We ran r²SCAN+rVV10 on a surface Zr atom (bonded to 6 O, and to O of the adsorbate; 1.2 Å below the adsorbate-free surface's top heavy atom) beside intact adsorbed benzaldehyde on hydroxylated monoclinic ZrO2(-111), with 4.5 bridging OH per nm² (coverage 0.75 per nm²) (remark: a bond of the surface opens) and found that its length of the shortest zirconium–oxygen bond is 2.12 Å, its longest Zr–O bond length is 2.25 Å and its surface–adsorbate Zr–O bond length is 2.08 Å.